Calculated properties

Compound; Symmetry; Functional; Result
MgPdPtZn; F-43m; DFT (r2SCAN); "interband imaginary permittivity ε″ at 3 eV 7.6; interband imaginary permittivity ε″ at 5 eV 5.2"
Y3Cu2In; P4/mmm; DFT (r2SCAN); "interband imaginary permittivity ε″ at 0.5 eV 51; interband imaginary permittivity ε″ at 0.75 eV 29; interband imaginary permittivity ε″ at 1 eV 17; interband imaginary permittivity ε″ at 1.25 eV 16; interband imaginary permittivity ε″ at 1.5 eV 17; interband imaginary permittivity ε″ at 2 eV 14"